Calculations on HfZr₂PtS₈ (#12) with DFT (r2SCAN) yield a formation energy of -1.40 eV/atom.

With rVV10, we obtain for TiSnSe₄ (#164) a formation energy of -0.65 eV/atom.

With PBEsol+D3(BJ), we obtain for MgCd3Ge2O8 (R-3m) (remark: doubtful: it includes the strain energy of another functional's geometry) a formation energy of -1.65 eV/atom.

When Pb3O4 (red lead, P42/mbc) is measured, the formation enthalpy is -171.7 kcal/mol (298 K). With DFT-LDA, we obtain for Pb₃O₄ (#55) (remark: doubtful: it includes the strain energy of another functional's geometry) a formation energy of -1.26 eV/atom.

Calculations on MoMn3Ge2C2 (P3m1) with DFT (PBEsol) yield a formation energy of -0.15 eV/atom.

With LAK, we obtain for Mo₄Ir₃Pt (#42) (remark: doubtful: it includes the strain energy of another functional's geometry) a formation energy of -0.34 eV/atom.

Calculations on CeScSi (I4/mmm) with MACE-MPA-0 (machine-learned potential) yield a formation energy of -0.54 eV/atom.

Calculations on TlPbGaF₆ (#143) with DFT (r2SCAN) yield a formation energy of -2.59 eV/atom.

In the lab, Au2O3 (Fdd2) shows a formation enthalpy of -13 kJ/mol. With DFT (r2SCAN), we obtain for Au₂O₃ (#43) a formation energy of -0.14 eV/atom.

With PET-OMat-S (machine-learned potential), we obtain for Rh4Cu (I4/m) a formation energy of 0.04 eV/atom.

Calculations on Ca₄Cd₂SbAsBi₂ (#8) with r2SCAN+SOC (remark: doubtful: it includes the strain energy of another functional's geometry) yield a formation energy of -0.91 eV/atom.

Calculations on SrCdIn₂Ge (#107) with SevenNet-l3i5 (machine-learned potential) (remark: doubtful: it relaxed to a cell whose proportions differ from the given one's by over 8%) yield a formation energy of -0.29 eV/atom.